Computed values

1. AlHBr₂* → AlHBr* + Br* on Mo(110): harmonic transition-state theory on optB88-vdW//rev-vdW-DF2 (remark: the same calculation in rev-vdW-DF2 missed its lab check on barriers; the saddle is mainly another motion than the bond's breaking) log10 of the forward rate coefficient in s⁻¹ at 200 °C 11.9, log10 of the forward rate coefficient in s⁻¹ at 300 °C 11.9, log10 of the forward rate coefficient in s⁻¹ at 400 °C 12.0, log10 of the reactive sticking probability at 300 °C 0.0
2. CNH₂* → CNH* + H* on Ru(101̄5): harmonic transition-state theory on RPBE//rev-vdW-DF2 log10 of the forward rate coefficient in s⁻¹ at 200 °C 5.2, log10 of the forward rate coefficient in s⁻¹ at 300 °C 6.6, log10 of the forward rate coefficient in s⁻¹ at 400 °C 7.6, log10 of the reverse reaction rate per site in s⁻¹ at unit coverages and 300 °C -0.5